1. HfNa₂Cl₄Br₂ (I4/m): HSE06 (remark: doubtful) conduction-band effective mass 3.18 m_0
2. Ru₂SrO₆ (P3̄1m), +2.25% [11̄00]/[0001] shear strain: PET-OMAD-S (machine-learned potential) lowest Γ-point phonon frequency excluding acoustic modes (imaginary reported as negative) 118.2 cm^-1
3. cubic dicalcium silicide, ε_[001] = +3%, uniaxial: r2SCAN E_strain 7.029 meV per atom, applied uniaxial stress (σ > 0 for tension) 2.481 GPa
4. SrBaAs₂ (P6̄m2): SevenNet-0 (machine-learned potential) bulk elastic modulus 40 GPa